Computed values

formula	symmetry	case	functional	remark	result
CuAu-I ordered In0.5Ga0.5As	#115	ε_[110] = +1%, uniaxial	DFT-PBEsol	without LO-TO splitting	ω_max(Γ) 236 1/cm
ordered W0.5Mo0.5SiC2	#156	-1% (0001) biaxial strain	DFT-PBEsol	-	a 3.060 Å; c 11.09 Å; crystal density 7.092 g/cc; mean distance to the closest neighbouring atom 1.911 Å; minimum first-shell distance around W 2.005 Å; maximum first-shell W–neighbour separation r_max 2.097 Å
S2Se2TaW	#156	-	PBE+D3(BJ)	-	formation enthalpy -0.85 eV/atom
CoZrP2	P4/nmm	-	DFT-PBEsol	-	formation enthalpy -1.07 eV/atom